reaction Al(CH3CH(CH2)CH3)(iPr-amd)* → Al(CH3CH(CH2)CH3)* + iPr-amd* on Al/Cu-terminated θ-CuAl2(101), iPr-amd: N,N'-diisopropylacetamidinate / rev-vdW-DF2 (remark: the barrier may be too low, as DFT didn't follow the whole path) / r(Al···N) of the scissile bond in the transition structure 2.90 Å / magnitude of the TS imaginary frequency with the slab atoms held fixed 51 cm-1 / net charge on the adsorbate at the saddle point (Bader partitioning) -0.31 e / zero-point energy contribution to the forward activation barrier -0.02 eV